Computed values

When the Li_{Be} defect in SrBe₃O₄ in P6̄2c (4f site at (1/3, 2/3, 0.57)) is calculated with r2SCAN with HSE06 band edges (remark: further charges may be stable), the transition level above valence band (0/-1) is 1.54 eV and the transition level below conduction band (0/-1) is 4.18 eV.

When the Hᵢ defect in silver metagermanate in P2₁2₁2₁ (μi fixed by the host's decomposition phases) is calculated with r2SCAN with HSE06 band edges, the formation energy with Fermi level in mid gap is 0.65 eV.

We ran r2SCAN+rVV10 on a C₁₈H₆Ca₃O₁₂(0001) slab in R3̄ (outermost layer Ca, subsurface 3 O, from the bulk band edges) and found that its ionization potential is 7.89 eV.

We ran HSE06 on the S_{O}-Al_{Ga} associate in β-gallium sesquioxide in C2/m (remark: Al_Ga–S_O(+6) can rearrange into a lower defect; Al_Ga–S_O(+6) may not be converged; the host may rearrange around Al_Ga–S_O(+6); S_O(+4) may not be converged; the host may rearrange around S_O(+4)) and found that its binding energy (positive if they attract) (Fermi level at the host's own trapped hole's level) is 0.54 eV.

We ran r2SCAN+rVV10 with HSE06 band edges on F on O's site in Te2O3F2 in P-1 (site 2i at 0.14 0.68 0.07, in the growth that favours it most) (remark: further charges may be stable) and found that its formation energy with Fermi level at valence band top (charge +1) is -2.25 eV, its formation energy with Fermi level at valence band top (charge 0) is 1.27 eV and its formation energy with Fermi level at valence band top (charge -1) is 4.50 eV.

When a random substitutional alloy of Sc₂Te₁.₅Se₁.₅ in Fddd is calculated with r2SCAN+rVV10, the volume is 26.7 Å³ per atom.

When the (010) surface of Zn3(BO3)(PO4) in Cm (ending in half a plane of Zn over BO2) is calculated with r²SCAN, the surface energy is 0.85 J/m².

When a SrAu₂InAl(001) slab in P4/nmm (outermost layer Au, subsurface Sr and, on the other side, outermost layer 2 In, subsurface Au) is calculated with r²SCAN, the mean surface energy is 0.94 J/m² and the mean tensile surface stress averaged over directions is 0.9 N/m.

When the (10-11) surface of hexagonal FeInO3 in P63/mmc (ending in half a plane of O over half a plane of FeO, half a plane of In, half a plane of FeO, half a plane of O and In) is calculated with r2SCAN+U, the calculated gap at face is 0.66 eV.

When a Cu₂ZnSiSe₃S(001) slab in Cm (outermost layer a half-occupied layer of Cu, subsurface 2 Se and, on the other side, outermost layer a half-occupied layer of Cu, subsurface SeS) is calculated with r²SCAN, the mean surface energy is 0.41 J/m² and the mean tensile surface stress averaged over directions is -0.1 N/m.

When W on Mo's site in WMoSe4 in P-6m2 (in the growth that favours it most) is calculated with r2SCAN+rVV10 with HSE06 band edges, the formation energy with Fermi level in mid gap is 0.02 eV.

We ran r²SCAN on an isolated Si solute atom in SrSn₃ in R3̄m (remark: it replaces Sn; with a chemical potential of 0.0 eV for the replaced atom) and found that its heat of solution from its element is 0.72 eV.

When a thortveitite-type lutetium disilicate(110) slab (outermost layer 2 O, subsurface Lu, from the bulk band edges) is calculated with HSE06, the ionization potential is 8.20 eV.

We ran r2SCAN with HSE06 band edges on Cr on Zn's site in zinc-blende ZnSe in F-43m and found that its emission width at 300 K (electron capture at charge +1) is 0.30 eV.

We ran PBE0 on the Al_{Ge}-Al_{Ge} associate in quartz-type germanium(IV) oxide (remark: the host may rearrange around Al_Ge–Al_Ge(0)) and found that its metastable transition level above valence band (0/-1) is 1.86 eV.

We ran r2SCAN with HSE06 band edges on the Ca_{Si} defect in zinc blende carborundum and found that its transition level above valence band (+1/0) is 0.95 eV, its transition level above valence band (0/-1) is 1.45 eV, its transition level below conduction band (0/-1) is 0.78 eV, its transition level above valence band (-1/-2) is 1.96 eV and its transition level below conduction band (-1/-2) is 0.27 eV.

We ran r2SCAN with HSE06 band edges on the Vac_{Ga} defect in ordered CuGaSe₁.₅S₀.₅ in C2 (at the allowed chemical potentials that minimize its formation energy) (remark: further charges may be stable) and found that its formation energy with Fermi level at valence band top (charge -1) is 2.70 eV, its formation energy with Fermi level at valence band top (charge -2) is 3.09 eV and its formation energy with Fermi level at valence band top (charge -3) is 3.84 eV.

When the (011̄2) surface of akimotoite (magnesium metasilicate) in R3̄ (outermost layer O, subsurface O and Mg) is calculated with r²SCAN, the surface energy is 1.46 J/m².

We ran r²SCAN on the W_{Hf}-C_{O} associate in monoclinic hafnium(IV) oxide (remark: some electrons of C_O–W_Hf(-4) may be the host's own; C_O–W_Hf can rearrange into a lower defect) and found that its transition level above valence band (-3/-4) is 4.71 eV.

We ran r²SCAN on Fe and Mo on each other's sites in Mo6Fe7 in R-3m (charge: 0) and found that its energy to exchange two nearby atoms is 0.68 eV.

When C13H10CuN2O4 in P21 is calculated with r2SCAN+rVV10, the layer net moment is 1 μB per formula unit, the layer thickness between outermost nuclei is 13.83 Å, the layer spacing in the crystal is 14.20 Å and the shortest contact between layers is 2.27 Å.

When a random substitutional alloy of BaNi₀.₂₅Co₀.₇₅O₃ in P6₃/mmc is calculated with r2SCAN+U, the energy of formation is -1.94 eV per atom.

We ran r2SCAN+rVV10 with HSE06 band edges on the Li_{Cd} defect in ordered Mg₀.₇₅Cd₀.₂₅Te in P4̄3m (remark: further charges may be stable) and found that its unpaired electrons (charge 0) is 1 and its unpaired electrons (charge -1) is 0.00.

When a Pd₂PbBi(111̄) slab in Cm (outermost layer Pb, subsurface Pd and, on the other side, outermost layer PdBi, subsurface Pd) is calculated with r²SCAN, the mean surface energy is 0.72 J/m² and the mean tensile surface stress averaged over directions is 0.9 N/m.

When the Cl_{O} defect in B-ditantalum pentoxide (Wyck. 4e, frac. coords [0, 0.1, 0.25]) is calculated with r2SCAN with HSE06 band edges (remark: further charges may be stable), the emission width at 300 K (hole capture at charge 0) is 0.54 eV.

We ran r2SCAN with HSE06 band edges on V on Ta's site in monoclinic RbTaO3 in C2/m (site 4i at 0.26 0 0.7) (remark: further charges may be stable) and found that its transition level above valence band (-1/-2) is 4.64 eV and its transition level below conduction band (-1/-2) is 0.49 eV.

We ran DD-RSH-CAM on the F_{C} defect in tetraboron carbide in Cm (Wyckoff position 2a (0.82, 0, 0.7)) (remark: further charges may be stable) and found that its transition level above valence band (+3/+1) is 0.05 eV, its transition level below conduction band (+3/+1) is 3.97 eV, its transition level above valence band (+1/-1) is 1.93 eV and its transition level below conduction band (+1/-1) is 2.10 eV.

We ran r²SCAN on Ba₂SmCu₃O₆ in P4/mmm and found that its nearest neighbours (Cu–O) is 1.80 Å, its nearest neighbours (Sm–O) is 2.44 Å and its nearest neighbours (Ba–O) is 2.78 Å.

When a Hf₄TaC₅(101̄1) slab in R3̄m (outermost layer a half-occupied layer of C, subsurface Hf, C, Hf, C and Ta) is calculated with r²SCAN, the work function is 3.98 eV.

When the F_{Se} defect in ordered Hg₀.₂₅Cd₀.₇₅Se in Pmn2₁ (4b position, fractional coordinates 0.25, 0.67, 0.63, optimal growth conditions for forming the defect) is calculated with r2SCAN+rVV10 with HSE06 band edges, the formation energy with Fermi level in mid gap is 0.74 eV.

When a Hg₂(H₄TeO₆)(H₆TeO₆)·2H₂O(101̄) slab in P1̄ (outermost layer H, subsurface O (out of HO₃), a half-occupied layer of H and H, from the bulk band edges) is calculated with HSE06, the electron affinity is 2.53 eV.

When a neutral Sr vacancy in SrMnSbF in P4/nmm (Sr-rich) is calculated with r²SCAN, the unrelaxed formation energy is 5.55 eV and the change of net moment is 0.0 μB.